Calculated properties

crystal; case; theory; remark; φ_Bn at the interface where P points from the electrode into the film [eV]; electron Schottky barrier height with polarization pointing toward the interface [eV]
ferroelectric Pca2_1 Hf0.5Zr0.5O2(001) film sandwiched between Ti-terminated TiN(111) electrodes under short-circuit conditions; 8 cation planes thick, ordered alloy, rock-salt TiN strained to fit the film, abrupt single-domain model, polarization counted from cubic fluorite, with 1/2 O added for each outermost cation at its top interface, polarized away from the top interface; RPBE on r²SCAN+rVV10 geometries; "the same calculation in HSE06 missed its lab check; the film became distorted at an interface"; 0.68; 0.32